{"compound": "potassium praseodymium samarium selenide (K₃Pr₂SmSe₆)", "space_group": "C2/m, no. 12", "method": "r2SCAN+rVV10", "formation energy from the elements [eV/atom]": -2.03}
{"compound": "PbGa2Br4", "space_group": "Cmmm", "method": "r2SCAN+rVV10", "mean Bader atomic volume of lead [Å3]": 25.3, "mean Bader atomic volume of gallium [Å3]": 23.5, "mean Bader atomic volume of bromine [Å3]": 39.0}
{"compound": "Mg3Ag4In", "space_group": "R-3m", "method": "r²SCAN", "reflectivity at 450 nm [%]": 77, "reflectivity at 550 nm [%]": 67, "reflectivity at 633 nm [%]": 62, "reflectivity at 650 nm [%]": 62}
{"compound": "Nd₂Mn₃Sb₄S₁₂", "space_group": "P-1, no. 2", "method": "r²SCAN", "Neel point ignoring 4f magnetism [K]": 65, "MFA critical temperature neglecting the 4f magnetic moments [K]": 205, "Weiss temperature neglecting the 4f magnetic moments [K]": -210, "spin-wave bandwidth [meV]": 22, "maximum spin-wave velocity [km/s]": 7.9, "smallest spin wave velocity [km/s]": 0.99}
{"compound": "KSnCl3", "space_group": "R3c", "method": "r2SCAN+rVV10", "volume per atom [A^3/atom]": 30.6}
{"compound": "niobium gallium nitride (Nb₃GaN)", "space_group": "Cmcm, no. 63", "method": "r²SCAN", "reflectivity at 450 nm [%]": 54, "reflectivity at 550 nm [%]": 56, "reflectivity at 633 nm [%]": 57, "reflectivity at 650 nm [%]": 57}
{"compound": "In6IrCl10", "space_group": "P-1", "system": "193Ir Mössbauer spectrum", "method": "r2SCAN+rVV10", "chemical isomer shift of Ir relative to iridium metal [mm/s]": -0.32}
{"compound": "BaNiCuGa intermetallic", "space_group": "R3m, no. 160", "method": "r²SCAN", "real dielectric function ε1(633 nm)": -3.7, "dielectric loss factor ε″ at 633 nm wavelength": 13}
{"compound": "LaAu₅Ga₂Sn intermetallic", "space_group": "P4/mmm, no. 123", "method": "r²SCAN", "nearest-neighbour Ga–Ga distance [Å]": 2.50, "closest Au–Ga contact distance [Å]": 2.57, "nearest-neighbour Au–Au distance [Å]": 2.98, "closest Au–Sn contact distance [Å]": 2.98, "closest La–Au contact distance [Å]": 3.35}
{"compound": "Ti2Mn2RuIrSi2", "space_group": "P-4m2", "method": "r²SCAN", "Ti-3d N(EF) per eV per Ti atom": 0.10, "Mn-3d N(EF) per eV per Mn atom": 1.16, "Ru-4d N(EF) per eV per Ru atom": 0.40, "Ir-5d N(EF) per eV per Ir atom": 0.22, "Si-3p N(EF) per eV per Si atom": 0.030}
{"compound": "potassium manganese titanium sulfide (K₂MnTiS₄)", "space_group": "Fddd, no. 70", "method": "r2SCAN+rVV10", "centre of gravity of the occupied S 3p states with respect to the top of the valence band [eV]": -2.60}
{"compound": "calcium yttrium nickel silicide (CaYNi₂Si₄)", "space_group": "Amm2, no. 38", "method": "r²SCAN", "closest Ni–Si contact distance [Å]": 2.24, "closest Ca–Si contact distance [Å]": 3.02, "closest Y–Ni contact distance [Å]": 3.03}
{"compound": "thallium thorium bromide (Tl₂ThBr₆)", "space_group": "P2₁/c, no. 14", "method": "r2SCAN+rVV10", "closest Th–Br contact distance [Å]": 2.83, "closest Tl–Br contact distance [Å]": 3.30}
{"compound": "potassium tantalum oxide (K₃TaO₄)", "space_group": "Fmm2, no. 42", "method": "r2SCAN shifted to the HSE06 gap", "refractive index n (λ → ∞)": 1.67, "high-frequency dielectric constant ε∞": 2.80, "refractive index n (λ = 589 nm)": 1.69, "long-wavelength birefringence": 0.018, "Δn(589 nm)": 0.019, "Abbe number": 47}
{"compound": "WFe₅Pt₆ intermetallic", "space_group": "Cmmm, no. 65", "method": "r²SCAN", "volume per atom [A^3/atom]": 14.1}
{"compound": "gadolinium iron cobalt silicide (Gd₂FeCoSi₂)", "space_group": "P-4m2, no. 115", "method": "r²SCAN", "volume per atom [A^3/atom]": 18.0}